At the DFT (PBEsol) level, tetragonal Mg5S4Te (space group I-4, No. 82) shows a CBM effective mass of 0.23 m₀. At the WC level, SrVS3 (space group Cmc21) shows a DOS near EF (about ±0.2 eV) of 0.526 states/eV per atom, a degree of spin polarisation around EF of 78.26 % and a largest on-site spin moment of 0.614 Bohr magnetons. At the MS1 level, V2Se3 (space group P-31c) shows a DOS near EF (about ±0.4 eV) of 0.340 states/eV per atom, a degree of spin polarisation around EF of 96.66 % and a largest on-site spin moment of 2.055 Bohr magnetons. According to SG4, tetragonal RuNb8 (space group I4/mmm, No. 139) has a DOS near EF (about ±0.2 eV) of 1.001 states/eV per atom. According to DFT (PBEsol), Ba3SnTe3S (space group Cm) has a V/N of 36.9 Å3/atom. At the MACE-MPA-0+D3(BJ) (machine-learned potential) level, orthorhombic PbH3Br (space group Cmc21, No. 36) (remark: doubtful: it relaxed to a cell whose proportions differ from the given one's by over 8%; without LO-TO splitting) shows a highest Γ-point phonon frequency of 1823 cm^-1. At the r2SCAN meta-GGA level, tetragonal In2Lu2La2O (space group I4/mmm, No. 139) shows a ΔHf of -1.35 eV/atom. At the r2SCAN meta-GGA level, trigonal W2NbS3Se3 (space group P3m1, No. 156) (remark: doubtful: it includes the strain energy of another functional's geometry) shows a ΔHf of -0.82 eV/atom. At the HSE06 hybrid DFT level, monoclinic Zn6Cd3MgS10 (space group Pm, No. 6) shows a V/N of 21.8 Å3/atom. At the HSE06+D3 level, PF3 (space group Ama2) (remark: doubtful: two programs disagree under rev-vdW-DF2) shows a V/N of 18.2 Å3/atom. According to vdW-DF2, monoclinic PtMnO4 (space group C2/m, No. 12) (remark: doubtful: it includes the strain energy of another functional's geometry) has a ΔHf of -1.22 eV/atom. At the PBEsol+D3(BJ) level, monoclinic SnMgAs2 (space group Cm, No. 8) shows a DOS near EF (about ±0.2 eV) of 0.097 states/eV per atom. According to rev-vdW-DF2, TaSn3Se8 (space group P2/m) has a V/N of 25.6 Å3/atom. At the DFT-LDA level, monoclinic C2H8IN (space group C2/m, No. 12) shows a mh* (harmonic average over directions) of 1.660 m₀. According to DFT (PBEsol), monoclinic Ru5Rh3 (space group P2/m, No. 10) has a V/N of 13.4 Å3/atom. At the PET-OMat-S (machine-learned potential) level, orthorhombic Al3Au5 (space group Cmmm, No. 65) (remark: doubtful: it relaxed to a cell whose proportions differ from the given one's by over 8%) shows a G_VRH of 8.01 GPa, a Young's modulus (Voigt–Reuss–Hill average) of 23.49 GPa, a Poisson's ratio (Voigt–Reuss–Hill average) of 0.467, a polycrystalline longitudinal sound velocity of 3.132 km/s, a transverse sound velocity vt of the polycrystalline aggregate of 0.782 km/s and a θD from elastic constants of 103.6 K.